First-principles data

Calculations on orthorhombic AlGaPSb (Pmm2) ((010)-plane biaxial strain: -2%) with DFT-LDA yield a cell volume per atom of 23.1 Å³/atom.
With PET-MAD-S 1.6 (machine-learned potential), we obtain for cubic Sr3GeSe4 (Pm-3m) a lowest zone-centre optic mode frequency (negative when imaginary) of -151.5 1/cm.